First-principles data

When the (010) surface of Fe4Co (Fmmm) (4.0 Å film) is calculated with DFT (r2SCAN), the surface energy γ is 2.54 J/m^2. We ran DFT-PBEsol on the (11-20) surface of Al3 Rh1 S6 (R-3) (t_film = 9.0 Å) and found that its surface energy γ is 0.76 J/m^2. When the (100) surface of O2 V1 (I4/m) (t_film = 15.0 Å) is calculated with SevenNet-0 (machine-learned potential), the surface energy γ is 0.47 J/m^2. We ran PET-MAD-S 1.6 (machine-learned potential) on the (001) surface of La3Ga2Ge4 (C2/m) (8.5 Å film) and found that its surface energy γ is 0.58 J/m^2. We ran DFT-PBEsol on the (100) surface of Ge2 Ni1 Ti1 (P4/nmm) (t_film = 7.4 Å) and found that its surface energy γ is 1.82 J/m^2. We ran PET-OMat-S (machine-learned potential) on the (11-20) surface of TlCrOsO6 (P312) (7.6 Å film) and found that its surface energy γ is 0.35 J/m^2. When the (101) surface of F1 Se1 Y1 (P4/nmm) (t_film = 10.1 Å) is calculated with HSEsol (remark: doubtful: it includes the strain energy of another functional's geometry), the surface energy γ is 0.90 J/m^2. When the (11-20) surface of Be2 Hf1 (P6/mmm) (t_film = 15.1 Å) is calculated with DFT (r2SCAN), the surface energy γ is 2.73 J/m^2. We ran hybrid DFT (HSE06) on the (10-10) surface of Rb2LiCrBr6 (P-3m1) (6.3 Å film) and found that its surface energy γ is 0.09 J/m^2. When the (010) surface of Al2 As5 B2 In1 (Cm) (t_film = 3.8 Å) is calculated with DFT (r2SCAN), the surface energy γ is 0.55 J/m^2. When the (001) surface of MgHf2O5 (Cmcm) (5.2 Å film) is calculated with r2SCAN+rVV10 (remark: doubtful: it includes the strain energy of another functional's geometry), the surface energy γ is 2.15 J/m^2. We ran DFT (r2SCAN) on the (001) surface of In1 K1 S1 (Cmcm) (t_film = 6.0 Å) and found that its surface energy γ is 0.23 J/m^2.